Calculated properties

Rb2Cd2SnTe4 (space group C2/m, monoclinic)
functional: PBE0
computed E_gap: 2.15 eV

In4PAsSb2 (space group I-42m, tetragonal)
functional: HSE
computed E_gap: 0.22 eV

TiPtPd2 (space group P4/mmm)
functional: HSE
computed E_gap: 0.00 eV

RbOsF6 (space group R-3, rhombohedral), on the lattice of KOsF6
functional: HSE
computed E_gap: 3.64 eV

HfZrSe2Te2 (space group Cm, monoclinic), +1.5% biaxial strain in the (100) plane
functional: r²SCAN+D3(BJ)-ATM
computed E_gap: 0.21 eV

RbAlTe2 (space group C2/c, monoclinic), on the lattice of CsAlTe2
functional: mBEEF
computed E_gap: 2.48 eV

Cs3KAu2AsP (space group Pm), +1% biaxial strain in the (001) plane
functional: DD-r²SCANH
computed E_gap: 1.82 eV

Ag2Al (space group Cmc2_1, orthorhombic)
functional: HSE
computed E_gap: 0.00 eV

Ti3Fe2Zn (space group P4/mmm, tetragonal), at 2.5 GPa
functional: r²SCAN
computed E_gap: 0.00 eV

CuAg2 (space group Fmmm, orthorhombic)
functional: LDA (VWN)
computed E_gap: 0.00 eV

Cs2Li3I5 (space group C2/m, monoclinic), at 8 GPa
functional: HSE
computed E_gap: 4.45 eV

Zr3Bi2 (space group R-3m, rhombohedral), on the lattice of Ti3Bi2
functional: HSE
computed E_gap: 0.00 eV